DFT results

Calculations on Na₂MoBr₆ (space group R3̄, no. 148) with rVV10 yield a cell volume per atom of 28.4 Å³ per atom. Calculations on CsLuSTe (space group R3m, no. 160) (in the CsLaSTe lattice) with r2SCANh yield a calculated smallest direct gap of 2.860 eV. Calculations on YAu₂In₂ (space group I4/mmm, no. 139) with MS2 (remark: doubtful: it includes the strain energy of another functional's geometry) yield an E_f of -0.56 eV per atom. Calculations on pyroxene-type BiGaO₃ (+1.5% biaxial strain parallel to (010)) with B1WC yield a calculated smallest direct gap of 3.047 eV. With HSE06, we obtain for La₅Ag (space group P4/mmm, no. 123) (+1% biaxial strain parallel to (110)) a calculated E_gap of 0.00 eV. With AM05, we obtain for TaWRu4 (space group Cmmm) (remark: doubtful: it includes the strain energy of another functional's geometry) an E_f of 0.17 eV per atom. With MACE-MPA-0 (machine-learned potential), we obtain for ordered Cd₀.₆₂₅Hg₀.₃₇₅Se₀.₅Te₀.₅ (space group R3m, no. 160) a single-crystal elastic constant C44 of 10.94 GPa, a Poisson's ratio (Hill) of 0.339, a longitudinal wave speed cL in a polycrystal of 2.950 km/s, a transverse sound velocity vt of the polycrystalline aggregate of 1.455 km/s and a Debye temperature ΘD from the average sound velocity of 150.4 K. With Stillinger-Weber (force field), we obtain for ordered Hg₀.₄Zn₀.₆S₀.₈Se₀.₂ (space group R3m, no. 160) a Hill-averaged shear modulus GH of 26.81 GPa, a polycrystalline Young's modulus (Hill) of 72.35 GPa, a single-crystal elastic constant C11 of 116.2 GPa, a single-crystal elastic constant C12 of 61.40 GPa, a single-crystal elastic constant C13 of 59.55 GPa and a single-crystal elastic constant C33 of 126.0 GPa. Calculations on Co₄NiPd₃Si₄ (space group I4̄2m, no. 121) with LDA (remark: doubtful: it includes the strain energy of another functional's geometry) yield an E_f of -0.29 eV per atom. With PBEsol, we obtain for NbAs (space group P4/nmm) (on the lattice of HfAs) a ρλ perpendicular to the c-axis of 6.478 10⁻¹⁶ Ω m² and a ρλ along the c-axis of 23.61 10⁻¹⁶ Ω m². Calculations on WCoGe (space group P6₃mc, no. 186) with PBEsol yield a cell volume per atom of 13.3 Å³ per atom. With HSE06, we obtain for B2Al2NAs2P (space group P1) a calculated E_gap of 0.68 eV. With PBEsol, we obtain for CaLa₂CuAl₃Ge₂ (space group Amm2, no. 38) a ρ(300 K) of 78.9 μΩ-cm. Calculations on ordered Si₁.₅Ge₀.₅C (space group I4̄m2, no. 119) (+1.5% biaxial strain parallel to (100)) with r2SCAN yield a lattice constant c of 14.90 Å, a ρ_calc of 3.729 g/cc, an average nearest-neighbor distance of 2.003 Å, a shortest Ge–X distance (X in the first shell) of 2.310 Å, a distance from germanium to the furthest atom in its first coordination sphere of 2.323 Å and a perpendicular strain ε⊥ along the (100) normal of -1.263 %. Calculations on CuAu-ordered copper indium sulfide (+1.5% biaxial strain parallel to (110)) with LDA yield a calculated E_gap of 0.00 eV. In experiments on unstrained CuInS2 (tetragonal, I-42d), the band gap is 1.5 eV (direct). With r2SCAN, we obtain for Fe₆InPb₅ (space group Imm2, no. 44) a ρ_calc of 10.18 g/cc, an average nearest-neighbor distance of 2.732 Å, a lattice parameter a of 5.463 Å, a length of lattice vector b of 9.395 Å, a lattice constant c of 9.444 Å and an average bond length from In to its 6 closest atoms of 2.807 Å. Calculations on PdPt₃Ag₄ (space group C222, no. 21) with r2SCAN yield a ρ_calc of 14.48 g/cc, an average nearest-neighbor distance of 2.800 Å, a lattice parameter a of 5.726 Å, a length of lattice vector b of 7.859 Å, a lattice constant c of 5.725 Å and an average bond length from Pd to its 12 closest atoms of 2.837 Å. With r2SCAN, we obtain for NaAcSeTe (space group R3m, no. 160) a cell volume per atom of 33.8 Å³ per atom. With LDA (VWN), we obtain for NbFePt₂ (space group P4/mmm, no. 123) (in the NbZnPt₂ lattice) a density of states within about 0.2 eV of the Fermi energy of 0.871 states/eV per atom, an avg. Fermi velocity vF of 2.117 10⁵ m/s, a spin polarisation near the Fermi level of -71.78 % and a largest on-site spin moment of 1.673 μ_B. Calculations on Li₅NI₂ (space group Immm, no. 71) with PBEsol yield a Debye temperature ΘD from the average sound velocity of 255.5 K. With HSE06, we obtain for ordered BaAgAs₀.₅P₀.₅ (space group P6̄m2, no. 187) a single-crystal elastic constant C13 of 25.31 GPa, a single-crystal elastic constant C33 of 72.87 GPa, a single-crystal elastic constant C44 of 29.26 GPa, a Poisson's ratio (Hill) of 0.230, a longitudinal wave speed cL in a polycrystal of 3.956 km/s and a transverse sound velocity vt of the polycrystalline aggregate of 2.344 km/s. With r2SCAN, we obtain for AsGa₂Al₂N₅ (space group R3m, no. 160) a cell volume per atom of 11.8 Å³ per atom. Calculations on BaCu₃O₄ (space group Cmmm, no. 65) (uniaxial strain ∥ [001]: +4.5%) with HSE06 (remark: doubtful) yield a calculated E_gap of 2.64 eV. Calculations on VZn₂Al (space group P4/mmm, no. 123) with HSE06 yield a density of states within about 0.2 eV of the Fermi energy of 0.218 states/eV per atom, an avg. Fermi velocity vF of 6.369 10⁵ m/s, a Hill-averaged shear modulus GH of 86.53 GPa, a polycrystalline Young's modulus (Hill) of 211.3 GPa, a single-crystal elastic constant C11 of 231.7 GPa and a single-crystal elastic constant C12 of 77.36 GPa.